a free-standing (100) film of 6 cation layers cut from polar orthorhombic (Pca21) ZrO2, polar axis c, 1×2 cell, bare, doped with 1 Zn for Zr and 1 O vacancy per 51 Å² cell, dopants in the outermost cation layer
functional: LDA on r²SCAN+rVV10 geometries
remark: not checked against measurements
E_sol (wurtzite ZnO consumed, monoclinic ZrO₂ released): -0.198 eV per Zn
vacuum-level offset of the doped film minus that of the undoped film (dopant-side face relative to the opposite face): 0.05 eV

a free-standing (101) film of 6 cation layers cut from tetragonal (P42/nmc) Hf0.5Zr0.5O2, indexed on a 3.6 × 3.6 × 5.2 Å cell, Hf and Zr in alternate planes, bare, doped with 1 Zn for Hf and 1 O vacancy per 45 Å² cell, dopants in the second cation layer
functional: r²SCAN+rVV10
remark: not checked against measurements; the doped film is only metastable
E_sol (wurtzite ZnO consumed, monoclinic HfO₂ released): 0.502 eV per Zn
vacuum-level offset of the doped film minus that of the undoped film (dopant-side face relative to the opposite face): -0.91 eV

substrate-free (100) film of beta-Ga₂O₃ (C2/m) made up of 6 cationic layers, Miller indices for a 12.2 × 3.0 × 5.8 Å cell, 2×1 supercell, unpassivated, 2 Zn_Ga + 1 V_O per 35 Å² cell, dopants in the central layers
functional: r²SCAN on r²SCAN+rVV10 geometries
remark: not checked against measurements
solution energy (taking up wurtzite ZnO and giving off β-Ga2O3): 0.859 eV per Zn
magnitude of the doping-induced change in the vacuum-level step: 0.12 eV